Computed values

crystal	symmetry	case	functional	remark	result	experiment
rhombohedral ordered In0.5Ga1.5O3	R-3	R-3 chemical order, 12% hetero-pairs	GFN1-xTB (tight binding)	-	V/N 11 Å3/atom	-
orthorhombic CoIrRuTa	Pmmm	under uniaxial strain of +1.6% in the [100] direction	GGA-PBEsol	-	V/N 14 Å3/atom	-
Se4SnZr	-	two-dimensional crystal	r²SCAN	-	a-axis lattice constant 3.815 Å; b-axis lattice constant 6.704 Å; avg. NN distance rNN 2.695 Å; separation of the outermost nuclei along the surface normal 3.147 Å; d_min(Zr–first shell) 2.693 Å; distance from zirconium to the furthest atom in its first coordination sphere 2.752 Å	-
orthorhombic AlGaN3Y	Imm2	-	PET-OMat-S (machine-learned potential)	-	V/N 11 Å3/atom	-
orthorhombic ordered GeS0.25Se0.75	Pmc21	-	HSE06@PBE	-	calculated lowest direct bandgap 1.496 eV	-
tetragonal Ca2F6Sr	I4/mmm	(001) plane strained biaxially by -1%	PET-MAD-S 1.6 (machine-learned potential)	-	V/N 14 Å3/atom	-
trigonal ordered Mg0.5Cd0.5Sn2O3	P3m1	-	CHGNet 0.3.0 (machine-learned potential)	without LO-TO splitting	highest phonon wavenumber at q = 0 (without LO–TO splitting) 476 cm^-1	-
GaB3Sb4	Amm2	-	GGA-PBEsol	-	density ρ 5.998 g/cm³; avg. NN distance rNN 2.322 Å; a-axis lattice constant 3.837 Å; b-axis lattice constant 7.742 Å; lattice parameter c 10.98 Å; B-site bond length averaged over the 4 nearest neighbours 2.325 Å	-
monoclinic CoGeNi3Si3	Pm	-	DFT-LDA	doubtful: it includes the strain energy of another functional's geometry	formation enthalpy -0.5 eV atom⁻¹	-
orthorhombic AsCo7P3Sm2	Pmn21	-	GGA-PBE	-	a-axis lattice constant 3.718 Å; b-axis lattice constant 9.195 Å; lattice parameter c 10.36 Å	-
Cd5O6Sn	-	two-dimensional crystal	GGA-PBE	-	me* 0.65 m₀	-
hexagonal GST	P-3m1	at 4.5 GPa	rev-vdW-DF2	-	dilatation ΔV/V -8.460 %	-
monoclinic ordered Zr0.25Ti0.75N	C2/m	(010) plane strained biaxially by +1%	MACE-MPA-0 (machine-learned potential)	-	strain-induced change in total energy 2.739 meV atom⁻¹; average in-plane normal stress (+ tensile, − compressive) 4.198 GPa	-
trigonal ordered Ga0.75Al0.25P0.75Sb0.25	P3m1	-	GGA-PBEsol	-	a-axis lattice constant 3.954 Å; lattice parameter c 13.11 Å; density ρ 4.217 g/cm³; avg. NN distance rNN 2.396 Å; d_min(Sb–first shell) 2.558 Å; distance from antimony to the furthest atom in its first coordination sphere 2.632 Å	-
tetragonal RhTi	-	(001) plane strained biaxially by +1.2%	r²SCAN	doubtful	strain-induced change in total energy 2.568 meV atom⁻¹	-
rhombohedral CuO4Sn3	R3m	at 1 GPa	DFT-LDA	-	net spin moment 0.0 μB/atom	-
monoclinic Cs3Cu8Se6	C2/m	+1% biaxial strain parallel to (001), zero out-of-plane strain	GGA-PBEsol	-	strain-induced change in total energy 1.099 meV atom⁻¹; average in-plane normal stress (+ tensile, − compressive) 0.968 GPa	-
monoclinic ordered Pb4CdS2.5Te2.5	Cm	+2% strain along the [100] axis, no transverse cell relaxation	GGA-PBE	-	strain-induced change in total energy 1.908 meV atom⁻¹; uniaxial stress σ (positive in tension) 0.993 GPa	-
rock-salt HfC	Fm-3m	-	PW91	-	density of states within about 0.2 eV of the Fermi energy 0.141 states/eV per atom; G_Hill 184.0 GPa; polycrystalline Young's modulus (Hill) 440.8 GPa; elastic stiffness constant C11 515.3 GPa; elastic stiffness constant C12 107.3 GPa; elastic stiffness constant C44 171.7 GPa	shear modulus 195 GPa (B1 NaCl, 298 K), Young's modulus 420 GPa (rocksalt, 298 K), C11 500 GPa (B1 NaCl, 298 K), C12 114 GPa (B1 NaCl, 298 K), C44 180 GPa (B1 NaCl, 298 K)
W3Ti2	I4/mmm	-	GGA-PBEsol	-	product of resistivity and electron mean free path along the c direction 12.11 10⁻¹⁶ Ω m²	-
hexagonal ordered Mo0.5W0.5SSe	P-6m2	(0001) plane strained biaxially by +0.75%	GFN1-xTB (tight binding)	-	directionally averaged hole effective mass (harmonic mean) 1.019 m₀; strain-induced change in total energy 1.219 meV atom⁻¹; average in-plane normal stress (+ tensile, − compressive) 1.429 GPa	-
InAlAsSb	Pmm2	on the lattice of GaAlAsSb	PET-OMat-S (machine-learned potential)	-	G_Hill 24.56 GPa; polycrystalline Young's modulus (Hill) 66.50 GPa	-
tetragonal bismuth antimonate	P-4m2	at 10 GPa	GGA-PBEsol	-	density of states within about 0.2 eV of the Fermi energy 0.166 states/eV per atom	-
cubic CGaRu3	Pm-3m	-	GGA-PBE	-	VRH Poisson's ratio 0.285; isotropic aggregate VP 6.478 km/s; transverse wave speed cT in a polycrystalline solid 3.554 km/s; θD from elastic constants 502.1 K	-